1. thermal ALD of Cu on Cu(111) from Cu(dmap)2, then (CH3)3CNH2, doses: 10 Pa for 2 s then 100 Pa for 10 s, with 5 s purges, dmap: 1-dimethylamino-2-propoxide: a mean-field microkinetic model on RPBE//rev-vdW-DF2 (worse than guessing on published processes) (remark: this model missed its lab check; deposition by the precursor itself is probably false at low temperatures; the precursor already loosens a ligand as it lands; the model has no sink for the precursor's carbon, so any that stays limits growth; no growth of Cu; that may be false, as this functional puts deposition too far uphill) net Cu growth per cycle (100 °C) 0.00 atoms/nm², net Cu growth per cycle (200 °C) 0.00 atoms/nm², net Cu growth per cycle (300 °C) 0.00 atoms/nm², net Cu growth per cycle (400 °C) 0.00 atoms/nm²